formula & space group & case & theory & remark & result \\
\hline
wurtzite AlN & P63mc & Ca on Al's site next to Ge on Al's site, charge +1, spin 1/2, about C1 symmetry, nucleus: Ca with 5 N at 2.17 to 2.90 Å, part of the defect, 2.21 Å from the atom with the most spin & PBEsol on HSE06 geometries & - & quadrupole coupling constant e²qQ/h of ⁴³Ca -3.12 MHz; atomic spin population (Voronoi partitioning) 0.047 electrons \\
cubic yttrium oxide & - & complex formed by a Ca-for-Y substitution and a Ca-for-Y substitution, charge -1, spin 1/2, on the Y site with 6 O at a mean 2.28 Å and the Y site with 6 O at a mean 2.28 Å, about C1 symmetry, nucleus: Ca with 6 O at 2.24 to 2.63 Å, part of the defect, 2.63 Å from the atom with the most spin & PBEsol on HSE06 geometries & this charge is never the stable one & quadrupole coupling constant e²qQ/h of ⁴³Ca -1.77 MHz; atomic spin population (Voronoi partitioning) 0.000 electrons \\
monoclinic zirconia & P2₁/c & complex formed by a C-for-O substitution and a Ca-for-Zr substitution, charge -1, spin 1/2, on the O site with 3 Zr at a mean 2.09 Å, about C1 symmetry, nucleus: Ca with 6 O at 2.21 to 2.42 Å, part of the defect, 2.99 Å from the atom with the most spin & r2SCAN on HSE06 geometries & - & quadrupole coupling constant e²qQ/h of ⁴³Ca -3.75 MHz; atomic spin population (Voronoi partitioning) -0.001 electrons \\
alpha-alumina & R3̄c & complex formed by a Ca-for-Al substitution and a Ga-for-Al substitution, charge 0, spin 1/2, about C1 symmetry, nucleus: Ca with 6 O at 2.08 to 2.32 Å, part of the defect, 4.13 Å from the atom with the most spin & DFT-HSE06 & - & quadrupole coupling constant e²qQ/h of ⁴³Ca -4.78 MHz; asymmetry parameter η 0.47; atomic spin population (Voronoi partitioning) 0.012 electrons; spin-up minus spin-down s occupation in the atom's PAW sphere 0.002 electrons; net p-electron spin within the atom's projector augmented-wave sphere 0.005 electrons; Nd↑ − Nd↓ in the atom's PAW sphere 0.006 electrons \\
baddeleyite-type hafnium oxide & - & complex formed by a Ca-for-Hf substitution and a S-for-O substitution, charge -1, spin 1/2, on the O site with 3 Hf at a mean 2.08 Å, about C1 symmetry, nucleus: Ca with 6 O at 2.19 to 2.40 Å and 1 S at 2.90 Å, part of the defect, 2.9 Å from the atom with the most spin & r2SCAN on HSE06 geometries & this charge is never the stable one & quadrupole coupling constant e²qQ/h of ⁴³Ca -3.42 MHz; atomic spin population (Voronoi partitioning) 0.017 electrons \\